DFT results

ωB97M-V/SMD//B3LYP-D4 run on third transition state in the aqueous cleavage of the Si-N bond of Si(OSi(OH)3)(OH)2-NHSiH3 (a cluster model of nitride with silica on it) by OH⁻, 3 further explicit waters, etchant at 1 mol/L, associative path; at this point: Si-N breaks finished: Si-N Wiberg bond order (bond to the leaving group) = 0.22, intrinsic atomic orbital charge on the central Si = 1.89 e, intrinsic atomic orbital charge on the leaving N = -0.96 e
r²SCAN+rVV10 run on otherwise Cl-terminated Si(001)-(2×1), reaction SiH2Cl2(g) → SiHCl2* + H* (dissociative adsorption) at the two atoms of one dimer (bare Si and bare Si), 2.36 nm² surface cell (remark: not checked against measurements) finished: adsorption energy before reaction (negative if bound) = -0.65 eV, reaction energy (from the separated reactants to the product) = -2.33 eV
RPBE//r²SCAN+rVV10 run on initially bare diamond(100), with symmetric dimers (2×1), after adsorbing 4.0 H per nm², removal of one surface atom as CH4(g), 1.01 nm² cell (remark: not checked against measurements; an upper bound; its electronic state is in doubt; r2SCAN+rVV10's magnetism here may be an artefact) finished: removal energy (at the easiest site found, with any ligands taken from the surface) = 8.59 eV
HSE06 (partly with r²SCAN force constants) + T-matrix and Boltzmann transport run on zincblende carborundum, Mg atom occupying a Si lattice site, -2 charge state, 1 × 10²⁰ defects per cm³, excluding phonon scattering by free carriers (remark: the same calculation in r2SCAN missed its lab check on dopants that give free carriers; the defect's scattering is probably a little low; may not be converged in the phonon mesh) finished: lattice thermal conductivity at 300 K (with only the defect's force-constant change) = 337 W/(m K)
RPBE//rev-vdW-DF2 run on surface reaction NH₃_ads → NH₂_ads + H_ads on single-crystal Ru(101̄5) (remark: not checked against measurements) finished: reaction energy (each species adsorbed separately) = -0.51 eV
PBEsol ΔSCF on r²SCAN+rVV10 geometries run on clean NiAl(110), Si atom (in C2H6ClSi; bonded to 2 C and Cl, and to Ni of the surface) of reacted SiMe2Cl2 (split into C2H6ClSi (on Al and Ni) and Cl (on Al and Ni)), adsorbed at an areal density of 1.08/nm² (remark: its lab check passed, but had no case like this; other products may be lower) finished: core-level Si 2p3/2 binding energy (from the Fermi level, calibrated to one measured line) = 100.35 eV
LAK on r²SCAN geometries run on InGaZnO₄ (amorphous, quench rate = 3 K/ps), O atom (bonded to 1 In, 1 Ga and 2 Zn at 1.88 to 2.23 Å), quenched structure 1, no defects (remark: such values missed their lab check; a learned potential made the glass) finished: quadrupole coupling C_Q of ¹⁷O = -2.20 MHz
harmonic transition-state theory on RPBE//rev-vdW-DF2 run on MoO₂Cl₂* → MoO₂Cl* + Cl* on Si-terminated tetragonal MoSi₂(112) with 4.8 Cl/nm² preadsorbed, surface cell area 1.24 nm² (remark: the surface itself rearranges; the layer rearranges into a higher form than its reference, and a lower one may exist; may be too fast, as any rise to the separated fragments isn't counted) finished: log10 of the reaction probability per collision from the gas (300 °C, if the layer doesn't block it) = -18.0
r²SCAN with HSE06 band edges run on fluorite calcium difluoride, C interstitial defect (remark: a lower state may be missing; an unsure finite-size correction; the host's gap may be too narrow) finished: transition level above valence band (-2/-3) = 8.74 eV, transition level below conduction band (-2/-3) = 0.70 eV
hybrid DFT (HSE06) run on tetragonal lead(II) titanate in P4mm, tetragonal, N interstitial defect (remark: a lower state may be missing; this method missed its lab check on levels) finished: emission width at 300 K (hole capture at charge -1) = 0.64 eV
DFT (r2SCAN) run on gallium mononitride, F atom occupying a N lattice site complexed with a B atom occupying a Ga lattice site, charge 0, C3v symmetry, local vibrational mode: the 4th highest of 5, 2-fold degenerate, in a phonon gap (remark: its lab check passed, but had no case like this) finished: harmonic wavenumber = 462 cm-1, harmonic wavenumber (¹⁰B in place of ¹¹B at the defect's B) = 466 cm-1
PBE0-D3(BJ) run on gaseous Ru(acac)3, acac: acetylacetonato finished: shortest Ru-O distance (centre to ligand) = 1.992 Å, longest Ru-O distance (centre to ligand) = 2.015 Å, intrinsic atomic orbital charge on the central Ru = 1.28 e, Bader charge on the central Ru = 1.72 e
r²SCAN+rVV10 run on PH₃ on clean Cu(111), 1.14 intact molecules per nm² finished: net Bader charge on the adsorbate = 0.14 e, work function change on adsorption = -0.84 eV
r²SCAN+rVV10 run on HBr on a (2×2)-O overlayer at fcc hollows on Ir(111), θ_O = 1/4 ML, 0.98 intact molecules per nm² (remark: at best metastable, as a reacted form is lower in r2SCAN+rVV10) finished: deformation energy of the surface = 0.08 eV, deformation energy of the adsorbate = 0.02 eV, interaction energy of the deformed adsorbate and surface = -0.86 eV, nonlocal dispersion term of the adsorption energy = -0.27 eV, zero-point energy change on adsorption = 0.05 eV, highest harmonic wavenumber of the adsorbate = 2225 cm-1
rev-vdW-DF2 run on dissociation of adsorbed AlH(CH₃)₂Cl into adsorbed AlH(CH₃)₂ and Cl on the Al/Rh-terminated RhAl(110) surface (remark: this method puts whole depositions too far uphill; a bond is so stretched that an adsorbate may be little more than its pieces) finished: reaction energy (each species adsorbed separately) = 0.05 eV
r²SCAN+rVV10 run on bare TiN(100), tricarbonyl(trimethylenemethane)ruthenium adsorbed on a full inhibitor layer of trimethoxy(propyl)silane (bound by Si(nPr)(OMe)3 → SiC5H13O2* + CH3O*; 1.7 per nm²), less one molecule per cell,, 1.78 nm² cell finished: shortest distance from the molecule's O to the surface's Ti = 2.14 Å, shortest distance from the molecule's C to the surface's Ti = 2.14 Å, height of the precursor's Ru above the undisturbed layer's top heavy atom = -1.1 Å, net Bader charge of the adsorbed molecule = -1.21 e